## Al(CH₃)Cl* dissociation into AlCl* and CH₃* on Mo(110)
harmonic transition-state theory on rev-vdW-DF2 results
remark: this method missed its lab check on barriers; a pose with a barely broken bond is lower
lg(k_fwd/s⁻¹) at 200 °C: 9.9
lg(k_fwd/s⁻¹) at 300 °C: 10.2
lg(k_fwd/s⁻¹) at 400 °C: 10.5

## step with initial state cyclo[C(C(C)(CH₃))CHCHC(CO)CHCH]* and final state cyclo[C(C(C)(CH₃))CHCHC(C)CHCH]* + O* on Ru (101̄1)
harmonic transition-state theory on optB88-vdW//rev-vdW-DF2 results
remark: the same calculation in rev-vdW-DF2 missed its lab check on barriers
lg(k_fwd/s⁻¹) at 200 °C: 2.9
lg(k_fwd/s⁻¹) at 300 °C: 4.7
lg(k_fwd/s⁻¹) at 400 °C: 6.0
log10 of the reverse rate constant in s⁻¹ at 300 °C, per site at unit coverages: 0.4